First-principles data

r2SCAN+rVV10 gives one C atom on suspended graphene with a hexavacancy whose 6 rim carbons are each passivated by one H (remark: r2SCAN+rVV10 missed the one such barrier measured; changing places with one of the sheet's atoms may be far easier) a TS energy for crossing the sheet (free-atom reference) of -1.80 eV and a transition-state energy for passing through, relative to an adatom on the pristine sheet of -0.79 eV.
RPBE-D3(0) on r2SCAN+rVV10 geometries gives 1H-MoS2 monolayer (free-standing) with one upper-face S replaced by O, plus one H atom (remark: r2SCAN+rVV10 missed the one such barrier measured; partly strain, at r2SCAN+rVV10's lattice constant) a TS energy for crossing the sheet (free-atom reference) of 0.23 eV, a saddle-point energy for passage through the sheet, referenced to ½ H2 of 2.52 eV and a transition-state energy for passing through, relative to an adatom on the pristine sheet of 0.92 eV.
r2SCAN+rVV10 gives h-BN monolayer, free-standing, with a 21.8° tilt grain boundary of 5- and 7-membered rings with like-atom N-N bonds, and one Y atom (remark: this method missed its lab check; the highest hop lies on one face, not in the crossing) an ETS − E_free atom for penetration through the sheet of -0.36 eV, an energy relative to bulk Y at the transition state for passing through of 3.98 eV and an energy relative to an adatom on the pristine sheet at the transition state for passing through of 0.26 eV.
RPBE on r2SCAN+rVV10 geometries gives single Nb atom on suspended single-layer 1H-MoSe2 with one V_Se in the top face (remark: the same calculation in r2SCAN+rVV10 missed its lab check; the highest hop lies on one face, not in the crossing) an ETS − E_free atom for penetration through the sheet of -1.25 eV and an energy relative to an adatom on the pristine sheet at the transition state for passing through of 0.45 eV.
HSE06+rVV10 on r2SCAN+rVV10 geometries predicts that 1T-TiS2 monolayer, free-standing, with adjacent upper-face and lower-face S vacancies at minimum separation and one V atom (remark: the same calculation in r2SCAN+rVV10 missed its lab check; the empty opening is metastable) has an ETS − E_free atom for penetration through the sheet of -2.96 eV and an energy relative to an adatom on the pristine sheet at the transition state for passing through of 1.10 eV.
RPBE-D3(0) on r2SCAN+rVV10 geometries gives a single Cl atom on free-standing single-layer 1H-WS2 with a monovacancy in the upper S plane (remark: r2SCAN+rVV10 missed the one such barrier measured; bonds of the sheet break open; partly strain, at r2SCAN+rVV10's lattice constant) a TS energy for crossing the sheet (free-atom reference) of 5.11 eV, a saddle-point energy for passage through the sheet, referenced to ½ Cl2 of 6.41 eV and a transition-state energy for passing through, relative to an adatom on the pristine sheet of 5.95 eV.
HSE06-D3(BJ) on r2SCAN+rVV10 geometries predicts that one B atom on free-standing monolayer h-BN with a 21.8° tilt boundary of pentagons and heptagons, with B-B bonds (relaxed defect with distinct sides, one designated upper) (remark: r2SCAN+rVV10 missed the one such barrier measured; bonds of the sheet break open; the top is no saddle, but the path's highest minimum; changing places with one of the sheet's atoms may be far easier; partly strain, at r2SCAN+rVV10's lattice constant) has a TS energy for crossing the sheet (free-atom reference) of -2.11 eV and a transition-state energy for passing through, relative to an adatom on the pristine sheet of -1.51 eV.